Computed values

orthorhombic CoAgCu<sub>3</sub> (Imm2), (0 1 0) surface, 7.3 Å film by GGA-PBE (remark: doubtful) → electronic DOS in a window of about ±0.2 eV centered on the Fermi energy 0.936 states/eV per atom
trigonal Co<sub>2</sub>Ag (P-3m1) by AM05 → electronic DOS in a window of about ±0.4 eV centered on the Fermi energy 0.887 states/eV per atom, spin polarization P close to the Fermi level -62.90 %, largest local spin magnetic moment μ<sub>spin</sub> 1.712 Bohr magnetons
rock-salt NbC (Fm-3m), (110) surface, 6.3 Å film by SevenNet-l3i5 (machine-learned potential) → surface formation energy 2.53 J/m^2; vs expt.: NbC (Fm-3m): mean surface energy 2.35 J/m²
Zr3Al (Pm-3m) by GGA-PBEsol → electronic DOS in a window of about ±0.4 eV centered on the Fermi energy 0.835 states/eV per atom, intraband plasma frequency ω<sub>p</sub> (isotropic average) 3.787 eV, (ρλ)_avg over directions 14.63 10⁻¹⁶ Ω m², ΔE<sub>mix</sub> vs. Fm-3m Zr and Fm-3m Al -340.6 meV per atom
orthorhombic K<sub>2</sub>BiSbF<sub>12</sub> (Cmmm) by SCAN → CBM effective mass 2.18 m_0
cubic ZrSiO<sub>4</sub> (F-43m), point defect Al<sub>Si</sub>, 1 in 4 by DFT-LDA → total magnetization of the cell 1 Bohr magnetons, largest local spin magnetic moment μ<sub>spin</sub> 0.150 Bohr magnetons
AgCu (C2/m), (001) surface, 4.3 Å film by r2SCAN meta-GGA → electronic DOS in a window of about ±0.2 eV centered on the Fermi energy 0.315 states/eV per atom
monoclinic HfVPt<sub>5</sub>NiSi<sub>8</sub> (Pm) by GGA-PBEsol → formation energy per atom -0.60 eV/atom
monoclinic SnGeSiN<sub>4</sub> (Pm), point defect C<sub>N</sub> (site 8 of 8), 6.25% C by r2SCAN meta-GGA → theoretical widest DOS gap near the Fermi level E<sub>F</sub> 1.438 eV, theoretical energy gap between occupied and unoccupied states 1.438 eV
tetragonal SrLaBi (I4/mmm) by PET-MAD-S 1.6 (machine-learned potential) (remark: without LO-TO splitting) → ω<sub>max</sub>(Γ) 118 cm⁻¹
tetragonal ZrO<sub>2</sub>, (1 0 0) surface, 9.0 Å film by GGA-PBE → electron affinity 2.19 eV; vs expt.: ZrO2 (phase not stated): electron affinity 2.5 eV
hexagonal K<sub>3</sub>Cl<sub>2</sub>Br (P-6m2) by PBE+D3(BJ) → theoretical widest DOS gap near the Fermi level E<sub>F</sub> 4.439 eV, theoretical energy gap between occupied and unoccupied states 4.439 eV
monoclinic KNaH<sub>2</sub>Se<sub>2</sub> (Pm) by r2SCAN meta-GGA → CBM effective mass 0.33 m_0
monoclinic Mg<sub>3</sub>Zn<sub>2</sub>O<sub>5</sub> (C2/m) by GGA-PBEsol (remark: without LO-TO splitting) → ω<sub>max</sub>(Γ) 551 cm⁻¹
LiAg (I41/amd) by LAK → electronic DOS in a window of about ±0.4 eV centered on the Fermi energy 0.293 states/eV per atom
GeCr2SiTe6 (R3) by MACE-MPA-0+D3(BJ) (machine-learned potential) → elastic modulus C<sub>44</sub> 12.37 GPa
rhombohedral Cd<sub>2</sub>TiSnO<sub>6</sub> (R3) by mBJ → hole effective mass (harmonic mean over directions) 1.574 m_0
rhombohedral Sb, point defect Sb<sub>i</sub><sup>×</sup>, 32-atom cell, from the pure elements by SevenNet-0 (machine-learned potential) → E<sub>form</sub> 1.77 eV
orthorhombic IrNiSi<sub>2</sub> (Pmc2<sub>1</sub>), (0 1 0) surface, 12.0 Å film by GGA-PBE → mean NN distance 2.329 Å, film thickness (nucleus to nucleus) 10.81 Å, separation of the closest pair of atoms 2.313 Å
rhombohedral Mn<sub>3</sub>NiTi<sub>2</sub>O<sub>8</sub> (R-3m) by SevenNet-0 (machine-learned potential) (remark: not the ground state) → bulk elastic modulus 151 GPa
MnBi2Se2Te2 (R3m) by r2SCAN+rVV10 → largest local spin magnetic moment μ<sub>spin</sub> 4.387 Bohr magnetons
trigonal MgCd<sub>2</sub>SeTe<sub>2</sub> (P3m1), (11-20) surface, 6.8 Å film by HSE06@PBE → theoretical minimum direct energy gap 2.449 eV
hexagonal Be<sub>2</sub>Mn (P6<sub>3</sub>/mmc), (10-10) surface, 7.1 Å film by GGA-PBEsol (remark: doubtful) → mean NN distance 2.095 Å, film thickness (nucleus to nucleus) 6.126 Å, separation of the closest pair of atoms 1.954 Å
trigonal HfTi<sub>2</sub>N<sub>3</sub> (P-3m1), point defect V<sub>Hf</sub><sup>×</sup>, 48-atom cell by GGA-PBEsol → mean radial displacement of the defect's first coordination shell (positive outward) 0.057 Å, greatest distance moved by any host atom 0.086 Å
rhombohedral PdNi (R-3m), (10-10) surface, 6.1 Å film by DFT-LDA (remark: doubtful: it includes the strain energy of another functional's geometry) → surface formation energy 2.42 J/m^2
tetragonal Ga<sub>2</sub>AlP<sub>3</sub> (I-4m2), (1 0 0) surface, 5.8 Å film by PBE+D3 → ionisation energy 5.40 eV
Al5PAs3Sb (Cm), neutral As vacancy (site 3 of 3), 30-atom cell by GGA-PBE (remark: doubtful) → total magnetization of the cell 0.090 Bohr magnetons, largest local spin magnetic moment μ<sub>spin</sub> 0.013 Bohr magnetons
hexagonal Ag<sub>2</sub>O (P-3m1), point defect V<sub>Ag</sub><sup>×</sup>, 27-atom cell, O-rich by GGA-PBE → E<sub>form</sub> 1.23 eV
VTaC2 (P4/mmm), (110) surface, 4.3 Å film by GGA-PBEsol → surface formation energy 1.82 J/m^2
Hf3TiC4 (Cmmm) by GGA-PBE → electronic DOS in a window of about ±0.4 eV centered on the Fermi energy 0.156 states/eV per atom
rhombohedral Pt<sub>3</sub>Se<sub>4</sub>S<sub>2</sub> (R3), free-standing 2D crystal, 1 layer by PBE+D3(BJ) (remark: doubtful) → ionisation energy 5.66 eV
monoclinic GaAl<sub>5</sub>P<sub>2</sub>As<sub>4</sub> (Cm), (0 1 0) surface, 18.0 Å film by HSE06@PBE → theoretical minimum direct energy gap 2.183 eV